DFT results

RuVO$_4$ (Cmmm) by DFT (PBEsol) (remark: doubtful: it includes the strain energy of another functional's geometry) -> formation energy -1.8 eV atom⁻¹
PbCdTe$_2$ (P3m1) by rSCAN -> formation energy -0.4 eV atom⁻¹
NaBiZr$_2$O$_6$ (Fm$\bar{3}$m) by DFT (PBE) -> formation energy -2.4 eV atom⁻¹
HfSe$_2$ (P6$_3$/mmc) by PET-OMat-S (machine-learned potential) (remark: doubtful: it includes the strain energy of another functional's geometry) -> formation energy -1.1 eV atom⁻¹